crystal & symmetry & theory & result \\
\hline
3R-NbS$_2$ & - & HSE06 hybrid DFT & maximum absolute site-projected moment within Nb spheres 0.50 μ_B \\
Co$_{19}$Cu$_5$O$_{32}$ & Cm, No. 8 & HSE06 hybrid DFT & maximum absolute site-projected moment within Co spheres 2.48 μ_B; maximum absolute site-projected moment within Cu spheres 0.75 μ_B \\